- Sc2CuSn in #216: PET-MAD-S 1.6 (machine-learned potential) (remark: without LO-TO splitting) highest phonon wavenumber at q = 0 (without LO–TO splitting) 211 cm⁻¹
- Al2ZnGeO6 in #146, cell parameters taken from Sc2ZnGeO6: SevenNet-0 (machine-learned potential) (remark: without LO-TO splitting) highest phonon wavenumber at q = 0 (without LO–TO splitting) 571 cm⁻¹
- BaCu2GeS4 in #152, +1.6% equibiaxial strain in (0001): r2SCAN (remark: without LO-TO splitting) highest phonon wavenumber at q = 0 (without LO–TO splitting) 382 cm⁻¹
- Sn5S4Se in #166: r2SCAN (remark: without LO-TO splitting) highest phonon wavenumber at q = 0 (without LO–TO splitting) 224 cm⁻¹
- MnAlSi in #107: LDA (remark: without LO-TO splitting) highest phonon wavenumber at q = 0 (without LO–TO splitting) 510 cm⁻¹
- ScSF in #129, cell parameters taken from YSF: GAM (remark: without LO-TO splitting) highest phonon wavenumber at q = 0 (without LO–TO splitting) 300 cm⁻¹
- Au3NbTe4 in P-43m, -3% biaxial strain in the (110) plane, other dimensions held: r2SCAN (remark: without LO-TO splitting) highest phonon wavenumber at q = 0 (without LO–TO splitting) 228 cm⁻¹
- MoPdNi2Ge2 in P4mm, -1.5% uniaxial strain along [001], other dimensions held: SevenNet-l3i5 (machine-learned potential) (remark: without LO-TO splitting) highest phonon wavenumber at q = 0 (without LO–TO splitting) 290 cm⁻¹
- ScRhCu2 in #139: PET-OMat-S (machine-learned potential) (remark: without LO-TO splitting) highest phonon wavenumber at q = 0 (without LO–TO splitting) 248 cm⁻¹
- B2NP in #115, +1.6% equibiaxial strain in (001): PBEsol (remark: without LO-TO splitting) highest phonon wavenumber at q = 0 (without LO–TO splitting) 892 cm⁻¹
- Ta2ZrSi3C6 in #156: r2SCAN (remark: without LO-TO splitting) highest phonon wavenumber at q = 0 (without LO–TO splitting) 774 cm⁻¹
- Ni2AuIn in #123: optPBE-vdW (remark: without LO-TO splitting) highest phonon wavenumber at q = 0 (without LO–TO splitting) 205 cm⁻¹
- TiIrCoAl in #216, cell parameters taken from HfIrCoAl: HSE06 (remark: without LO-TO splitting) highest phonon wavenumber at q = 0 (without LO–TO splitting) 268 cm⁻¹
- Sr2CaGaN3 in #123: SOGGA (remark: without LO-TO splitting) highest phonon wavenumber at q = 0 (without LO–TO splitting) 806 cm⁻¹
- Au4H4SeS3 in Cm, -2.4% biaxial strain in the (100) plane: r2SCAN+D3(BJ) (remark: without LO-TO splitting) highest phonon wavenumber at q = 0 (without LO–TO splitting) 2527 cm⁻¹
- SrScZn2Ga2 in #164: PBEsol (remark: without LO-TO splitting) highest phonon wavenumber at q = 0 (without LO–TO splitting) 226 cm⁻¹